[r²SCAN+rVV10] CsCl-type TmTl (110)/tetragonal lead titanate (100) (remark: this method failed a lab check: work of separation): interface separation energy = 2.75 J/m²
[r²SCAN+rVV10] Fm-3m Pt(111) on Im-3m Li(111): interface separation energy = 3.67 J/m², shortest interfacial contact distance = 2.52 Å, work function of the film minus that of the substrate = 2.88 eV